Computed values

ordered GeS0.4Se0.6 in R-3m (on the lattice of Sn5S2Se3) was studied in DFT (PBE), where its average nearest-neighbor distance equals 2.979 Å and its mean bond length between the Ge site and its 6 nearest neighbours equals 2.987 Å. Pt2TaSi3 in Pmc2_1 (on the lattice of VPt2Si3) was studied in r2SCAN meta-GGA, where its average nearest-neighbor distance equals 2.422 Å and its mean bond length between the Ta site and its 10 nearest neighbours equals 2.658 Å. Within DFT-LDA, Ni3PdSiGe3 in Pm (+3.6% uniaxial strain along [100], other dimensions held) is found to have an average nearest-neighbor distance of 2.351 Å, a distance from nickel to the closest atom in its first coordination shell of 2.292 Å and a longest Ni bond length in the first coordination shell of 2.907 Å. cubic perovskite ZrBaO3 (+2.4% uniaxial strain along [111], other dimensions held) was studied in DFT (PBEsol), where its average nearest-neighbor distance equals 2.282 Å, its distance from zirconium to the closest atom in its first coordination shell equals 2.112 Å and its longest Zr bond length in the first coordination shell equals 2.112 Å. orthorhombic CrB (+1.6% biaxial strain in the (001) plane, other dimensions held) was studied in DFT (PBEsol), where its average nearest-neighbor distance equals 1.966 Å, its distance from chromium to the closest atom in its first coordination shell equals 2.156 Å and its longest Cr bond length in the first coordination shell equals 2.290 Å. Within DFT (PBEsol), Sc2BiLaO6 in P-3m1 (on the lattice of LaYSc2O6) is found to have an average nearest-neighbor distance of 2.091 Å and a mean bond length between the Bi site and its 6 nearest neighbours of 2.354 Å. Within DFT-LDA, Na2MgCd in P63/mmc (+4.5% uniaxial strain along [1-100], other dimensions held) is found to have an average nearest-neighbor distance of 3.040 Å, a distance from cadmium to the closest atom in its first coordination shell of 2.933 Å and a longest Cd bond length in the first coordination shell of 3.469 Å. Within DFT-LDA, WSnO5 in Amm2 (on the lattice of TiWO5) is found to have an average nearest-neighbor distance of 1.861 Å and a mean bond length between the Sn site and its 5 nearest neighbours of 1.934 Å. LaLuSc2O6 in P-3m1 (+1% biaxial strain in the (0001) plane, other dimensions held) was studied in r2SCAN meta-GGA, where its average nearest-neighbor distance equals 2.124 Å, its distance from scandium to the closest atom in its first coordination shell equals 2.032 Å and its longest Sc bond length in the first coordination shell equals 2.123 Å. Within PBE+D3(BJ), PtSnHfSe6 in P3m1 (+2% uniaxial strain along [1-100], other dimensions held) is found to have an average nearest-neighbor distance of 2.642 Å, a distance from selenium to the closest atom in its first coordination shell of 2.529 Å and a longest Se bond length in the first coordination shell of 2.741 Å. Within DFT (PBE), InAlSe3 in P63/mmc (on the lattice of InAlS3) is found to have an average nearest-neighbor distance of 2.438 Å and a mean first-shell distance at the Se site of 2.538 Å. Nb2AsP in Pc (+1.5% uniaxial strain along [001], other dimensions held) was studied in DFT (PBEsol), where its average nearest-neighbor distance equals 2.558 Å, its distance from phosphorus to the closest atom in its first coordination shell equals 2.551 Å and its longest P bond length in the first coordination shell equals 2.592 Å. K2SeO in P6_3mc (+1.6% uniaxial strain along [0001], other dimensions held) was studied in DFT-LDA, where its average nearest-neighbor distance equals 2.360 Å, its distance from potassium to the closest atom in its first coordination shell equals 2.722 Å and its longest K bond length in the first coordination shell equals 3.580 Å. A free-standing 2D crystal of MnCl2 was studied in DFT (PBEsol) (remark: not the ground state), where its average nearest-neighbor distance equals 2.515 Å, its thickness between the outermost atoms equals 2.769 Å, its cell parameter a equals 3.637 Å and its mean bond length between the Mn site and its 6 nearest neighbours equals 2.515 Å. CsRbSc2Se4 in C2/m (-1.5% uniaxial strain along [001], other dimensions held) was studied in DFT (PBE), where its average nearest-neighbor distance equals 2.922 Å, its distance from selenium to the closest atom in its first coordination shell equals 2.738 Å and its longest Se bond length in the first coordination shell equals 2.775 Å. Sr2NaSiI in P4mm (+4.5% shear strain between [100] and [001]) was studied in DFT (PBEsol), where its average nearest-neighbor distance equals 3.018 Å, its distance from strontium to the closest atom in its first coordination shell equals 3.059 Å and its longest Sr bond length in the first coordination shell equals 3.428 Å. Pt4Pd2Si3 in Amm2 (+1.12% shear strain between [010] and [100]) was studied in DFT (PBE), where its average nearest-neighbor distance equals 2.457 Å, its distance from silicon to the closest atom in its first coordination shell equals 2.393 Å and its longest Si bond length in the first coordination shell equals 2.926 Å. Pt3Ru3Ce2B4 in P6/mmm (+1.5% uniaxial strain along [0001], other dimensions held) was studied in DFT (PBEsol), where its average nearest-neighbor distance equals 2.278 Å, its distance from cerium to the closest atom in its first coordination shell equals 2.719 Å and its longest Ce bond length in the first coordination shell equals 2.719 Å. Within PBE+D3(BJ), HfS3 in P2_1/m (+4.5% biaxial strain in the (001) plane, other dimensions held) is found to have an average nearest-neighbor distance of 2.343 Å, a distance from sulfur to the closest atom in its first coordination shell of 2.083 Å and a longest S bond length in the first coordination shell of 2.775 Å. CdZnAsBr in R3m (on the lattice of CdZnAsI) was studied in PBE+D3(BJ), where its average nearest-neighbor distance equals 2.528 Å and its mean bond length between the Br site and its 3 nearest neighbours equals 2.811 Å. Within r2SCAN meta-GGA, ordered Ta0.75Nb0.25N in C2 (+3.38% shear strain between [010] and [100]) is found to have an average nearest-neighbor distance of 2.196 Å, a distance from niobium to the closest atom in its first coordination shell of 2.200 Å and a longest Nb bond length in the first coordination shell of 2.299 Å. ordered In0.2Ga0.6Al0.2Sb in Imm2 (+2.4% biaxial strain in the (001) plane, other dimensions held) was studied in DFT (PBE), where its average nearest-neighbor distance equals 2.762 Å, its distance from indium to the closest atom in its first coordination shell equals 2.872 Å and its longest In bond length in the first coordination shell equals 2.872 Å. Within DFT (PBE), AuAg in P63/mmc (on the lattice of AuSn) is found to have an average nearest-neighbor distance of 2.869 Å and a mean bond length between the Ag site and its 6 nearest neighbours of 2.911 Å. Within DFT (PBE), Al2NiCo in Pmm2 (+1% uniaxial strain along [001], other dimensions held) is found to have an average nearest-neighbor distance of 2.461 Å, a distance from aluminum to the closest atom in its first coordination shell of 2.452 Å and a longest Al bond length in the first coordination shell of 2.806 Å.